Calculated properties

Q: What does ωB97X-D3(BJ) give for gaseous VBr⁻ (quartet, anion of: vanadium monobromide) (remark: a ground state's spin is unsure)?
A: The V–Br separation is 2.494 Å.

Task: estimate the harmonic transition-state theory on r2SCAN+rVV10//rev-vdW-DF2 result for the reaction CHCOH* → CCOH* + H* on Ir(211) (remark: the same calculation in rev-vdW-DF2 missed its lab check on barriers).
Answer: log10 kf(200 °C) in s⁻¹ 7.6, log10 kf(300 °C) in s⁻¹ 8.6, log10 kf(400 °C) in s⁻¹ 9.4, log10 of the reverse rate coefficient in s⁻¹ per surface site at 300 °C, for unit coverages of the reacting species 5.3 and base-10 logarithm of the reactive sticking coefficient at 300 °C 0.0

Task: estimate the HSE06+rVV10 on r2SCAN+rVV10 geometries result for one Ir atom on free-standing monolayer GaS with one S vacancy in the upper face (remark: the same calculation in r2SCAN+rVV10 missed its lab check; the highest hop lies on one face, not in the crossing).
Answer: transition-state energy for penetration relative to the free atom -1.59 eV and energy at the through-sheet saddle point with respect to an adatom on the defect-free sheet 1.57 eV

Task: estimate the r2SCAN+rVV10//rev-vdW-DF2 result for an adsorbed layer of carbon atoms on the N termination of epsilon-TaN(10-11) (surface cell area 1.12 nm²) (remark: not checked against measurements).
Answer: average formation energy per adsorbate at a coverage of 0.9 nm⁻², relative to gas-phase CH4 and H2 1.89 eV and average formation energy per adsorbate at a coverage of 3.6 nm⁻², relative to gas-phase CH4 and H2 2.01 eV

Task: estimate the DFT-r2SCAN result for the Σ3 (55-1)/(117)[1-10] asymmetric tilt grain boundary in bcc Mo.
Answer: largest interstitial void radius, measured to the nearest nucleus 2.13 Å

Task: estimate the rev-vdW-DF2 result for HCN adsorbed on bare Cu(111) (coverage 1.14 per nm², intact) (remark: the same calculation in r2SCAN+rVV10 missed its lab check).
Answer: adsorption energy, defined as E(adsorbate/surface) − E(surface) − E(free adsorbate) -0.34 eV

Q: What does HSE06-D3(BJ)//r2SCAN+rVV10 give for the reaction Cl* + H* → HCl(g) (recombinative desorption) at the two atoms of one dimer (Ge-Cl and Ge-H) on otherwise H-covered germanium(001)-2×1, strained by −1.5% in-plane (2.48 nm² surface cell) (remark: r2SCAN+rVV10 missed its lab check on barriers)?
A: The activation energy Ea is 1.77 eV, the reverse activation barrier measured from the adsorbed final state is 0.03 eV and the energetic span of the reaction path, desorption included (largest rise from any state to a later one) is 2.08 eV.

Task: estimate the ωB97M-V//r2SCAN+rVV10 with a CCSD(T) cluster correction result for the reaction N-H* + Si2Cl6 → N-Si(SiCl3)Cl2* + HCl (first ligand exchange; SiCl3 = trichlorosilyl) on β-Si3N4(0001) with 6.0 NH2 and 6.0 NH per nm² (1.50 nm² cell) (remark: not checked against measurements).
Answer: reactant adsorption energy (negative if bound) -0.75 eV